TPSS predicts that a neutral V_O center (site 6 of 6) in monoclinic tungstic oxide [P2_1/c] (32-atom cell, W-rich) (remark: doubtful: it includes the strain energy of another functional's geometry) has a defect formation energy of 1.42 eV.